Simulation summary

tetragonal Fe₃RuPtNi [P4mm, tetragonal] by SevenNet-l3i5 (machine-learned potential) (remark: not the ground state) -> elastic constant C11 198.2 GPa, elastic constant C12 248.4 GPa, elastic constant C13 199.0 GPa, elastic constant C33 384.6 GPa, elastic constant C44 92.52 GPa
cubic MnNi₂Si [Fm3̄m, cubic] by PET-OMat-S (machine-learned potential) -> elastic constant C11 191.3 GPa, elastic constant C12 194.8 GPa, elastic constant C44 91.63 GPa
cubic Ni₂PdSn [Fm3̄m, cubic], at the lattice parameters of Ni₂AuSn by MACE-MPA-0 (machine-learned potential) -> elastic constant C11 116.2 GPa, elastic constant C12 117.1 GPa, elastic constant C44 69.62 GPa
hexagonal Pt₂Zn₃ [P6₃/mmc, hexagonal] by SevenNet-0 (machine-learned potential) -> elastic constant C11 91.43 GPa, elastic constant C12 95.11 GPa, elastic constant C13 106.8 GPa, elastic constant C33 187.9 GPa, elastic constant C44 39.37 GPa
tetragonal AgBiO₂ [P4mm, tetragonal] by MACE-MPA-0 (machine-learned potential) (remark: doubtful: it relaxed to a cell whose proportions differ from the given one's by over 8%) -> elastic constant C11 50.72 GPa, elastic constant C12 51.11 GPa, elastic constant C13 17.24 GPa, elastic constant C33 18.68 GPa, elastic constant C44 -6.02 GPa
cubic CsRbO [F4̄3m, cubic] by SevenNet-l3i5 (machine-learned potential) -> elastic constant C11 52.08 GPa, elastic constant C12 8.38 GPa, elastic constant C44 -1.60 GPa
trigonal GeSSe [P3m1, trigonal] by PBE+D3(BJ) (remark: doubtful) -> elastic constant C11 98.46 GPa
trigonal AuGaS₂ [P3̄m1, trigonal] by PET-OMat-S (machine-learned potential) -> elastic constant C11 72.38 GPa, elastic constant C12 98.94 GPa, elastic constant C13 62.57 GPa, elastic constant C33 125.0 GPa, elastic constant C44 -90.83 GPa
MgCuO2 [P3m1] by PET-OMat-S (machine-learned potential) -> elastic constant C11 127.2 GPa, elastic constant C12 143.1 GPa, elastic constant C13 97.45 GPa, elastic constant C33 256.6 GPa, elastic constant C44 70.67 GPa
cubic calcium metaantimonate [Fm3̄m, cubic] by DFT (PBE) (remark: doubtful) -> elastic constant C11 363.1 GPa, Poisson's ratio (Hill average) 0.231, longitudinal speed of sound in a polycrystal 7.553 km/s
MnAg [Pm-3m] by SevenNet-l3i5 (machine-learned potential) (remark: not the ground state) -> elastic constant C11 114.8 GPa, elastic constant C12 124.5 GPa, elastic constant C44 62.00 GPa
tetragonal NiZn₄ [I4/mmm, tetragonal] by PET-OMat-S (machine-learned potential) (remark: doubtful: the cell is unstable against strain in DFT) -> elastic constant C11 64.34 GPa, elastic constant C12 58.20 GPa, elastic constant C13 56.58 GPa, elastic constant C33 121.7 GPa, elastic constant C44 -14.41 GPa
cubic RuSi₂ [Fm3̄m, cubic] by MACE-MPA-0 (machine-learned potential) (remark: doubtful: the cell is unstable against strain in DFT) -> elastic constant C11 121.9 GPa, elastic constant C12 171.8 GPa, elastic constant C44 18.74 GPa
tetragonal Cs₂AuF₄ [I4/mmm, tetragonal] by PET-MAD-S 1.6 (machine-learned potential) -> elastic constant C11 33.58 GPa, elastic constant C12 34.38 GPa, elastic constant C13 19.50 GPa, elastic constant C33 68.33 GPa, elastic constant C44 6.61 GPa
tetragonal strontium carbide [I4/mmm, tetragonal], at the lattice parameters of BaC₂ by DFT (PBE) -> elastic constant C11 47.22 GPa, elastic constant C12 -4.69 GPa, elastic constant C13 9.21 GPa, elastic constant C33 54.21 GPa, elastic constant C44 -5.27 GPa
rhombohedral W₃Mo₄ [R3m, rhombohedral] by PET-OMat-S (machine-learned potential) -> elastic constant C11 343.0 GPa, elastic constant C12 192.2 GPa, elastic constant C13 196.9 GPa, elastic constant C33 483.5 GPa, elastic constant C44 15.67 GPa
rhombohedral CaMgF₂I₂ [R3̄m, rhombohedral] by PET-MAD-S 1.6+D3(BJ) (machine-learned potential) -> elastic constant C11 24.81 GPa, elastic constant C12 6.20 GPa, elastic constant C13 11.51 GPa, elastic constant C33 36.69 GPa, elastic constant C44 -29.45 GPa
Fe2Co3Au3 [P-4m2] by SevenNet-0 (machine-learned potential) -> elastic constant C11 165.2 GPa, elastic constant C12 186.2 GPa, elastic constant C13 125.8 GPa, elastic constant C33 194.8 GPa, elastic constant C44 33.04 GPa
fcc tantalum by DFT (PBEsol) (remark: doubtful: the cell is unstable against strain in DFT) -> elastic constant C11 106.5 GPa, elastic constant C12 249.2 GPa, elastic constant C44 52.77 GPa
NiGa2SnO6 [P-6m2] by CHGNet 0.3.0 (machine-learned potential) -> elastic constant C11 -412.4 GPa, elastic constant C12 821.4 GPa, elastic constant C13 105.2 GPa, elastic constant C33 160.7 GPa, elastic constant C44 24.73 GPa
cubic silver sulphide [Fm3̄m, cubic] by PET-OMat-S+D3(BJ) (machine-learned potential) -> elastic constant C11 94.63 GPa, elastic constant C12 96.86 GPa, elastic constant C44 1.89 GPa
trigonal La₂YLuO₆ [P3m1, trigonal] by MACE-MPA-0 (machine-learned potential) -> elastic constant C11 176.7 GPa, elastic constant C12 141.2 GPa, elastic constant C13 79.42 GPa, elastic constant C33 144.6 GPa, elastic constant C44 55.43 GPa
tetragonal CsNaHI [P4mm, tetragonal] by DFT (PBE) -> elastic constant C11 20.22 GPa, elastic constant C12 5.05 GPa, elastic constant C13 3.65 GPa, elastic constant C33 24.37 GPa, elastic constant C44 -0.90 GPa
BaClI [F-43m] by DFT (PBEsol) -> elastic constant C11 42.76 GPa, elastic constant C12 17.21 GPa, elastic constant C44 -2.39 GPa
rhombohedral Hg₂AsF [R3m, rhombohedral] by PET-MAD-S 1.6 (machine-learned potential) -> elastic constant C11 69.47 GPa, elastic constant C12 64.37 GPa, elastic constant C13 19.82 GPa, elastic constant C33 33.44 GPa, elastic constant C44 6.61 GPa
In [Fm-3m] by PET-MAD-S 1.6 (machine-learned potential) -> elastic constant C11 35.11 GPa, elastic constant C12 40.32 GPa, elastic constant C44 2.97 GPa
rhombohedral Mn₂Ag₄GaSi [R3̄m, rhombohedral] by PET-OMat-S (machine-learned potential) -> elastic constant C11 138.6 GPa, elastic constant C12 81.00 GPa, elastic constant C13 61.11 GPa, elastic constant C33 157.9 GPa, elastic constant C44 8.43 GPa
hexagonal Ti₆InPb [P6̄m2, hexagonal] by PET-OMAD-S (machine-learned potential) -> elastic constant C11 4.60 GPa, elastic constant C12 254.1 GPa, elastic constant C13 74.97 GPa, elastic constant C33 183.3 GPa, elastic constant C44 12.26 GPa
cubic Sc₂AgAl [F4̄3m, cubic] by PET-MAD-S 1.6 (machine-learned potential) -> elastic constant C11 63.24 GPa, elastic constant C12 85.85 GPa, elastic constant C44 12.10 GPa
Co2IrNiAs2 [P-62m] by PET-OMat-S (machine-learned potential) -> elastic constant C11 225.8 GPa, elastic constant C12 219.2 GPa, elastic constant C13 145.6 GPa, elastic constant C33 174.9 GPa, elastic constant C44 -13.58 GPa
trigonal Sn₃C₂Ge [P3m1, trigonal] by PET-OMat-S (machine-learned potential) -> elastic constant C11 124.2 GPa, elastic constant C12 42.23 GPa, elastic constant C13 11.97 GPa, elastic constant C33 65.98 GPa, elastic constant C44 -5.42 GPa
LaBiSc2O6 [P3m1] by SevenNet-l3i5 (machine-learned potential) -> elastic constant C11 155.7 GPa, elastic constant C12 140.5 GPa, elastic constant C13 69.95 GPa, elastic constant C33 117.6 GPa, elastic constant C44 44.69 GPa